Compound	Case	Theory	Remark	¹⁷O quadrupolar coupling constant C_Q [MHz]
low-density a-InGaZnO4 (ρ = 5.53 g/cm³)	O atom (bonded to 1 In and 2 Ga; 2.94 Å from the defect) at an O vacancy holding two H (charge +2; as one H on metal and a hydroxyl; the missing O was bonded to 2 In and 2 Zn; nearest metals In at 1.9 Å, In at 2.1 Å, Zn at 2.4 Å, Zn at 3.1 Å and Ga at 3.6 Å)	LAK on r²SCAN geometries	such values missed their lab check; a learned potential made the glass	5.44